{"formula": "Ni₃Co", "sg": "No. 187", "xc": "HSE06 hybrid DFT", "remark": "doubtful: the average over energy may be far from the value at the Fermi level itself, and can even change the other way", "density of states within about 0.2 eV of the Fermi level [states/eV per atom]": 0.464}
{"formula": "TiRu₂VN₄", "sg": "No. 156", "xc": "r2SCAN meta-GGA", "density of states within about 0.2 eV of the Fermi level [states/eV per atom]": 0.356}
{"formula": "TiTaCa₂O₆", "sg": "No. 146", "xc": "HSE06 hybrid DFT", "density of states within about 0.2 eV of the Fermi level [states/eV per atom]": 0.218}
{"formula": "SnHf₂", "sg": "No. 139", "case": "(001) plane strained biaxially by +3%", "xc": "HSE06 hybrid DFT", "remark": "doubtful: the average over energy may be far from the value at the Fermi level itself, and can even change the other way", "density of states within about 0.2 eV of the Fermi level [states/eV per atom]": 0.317}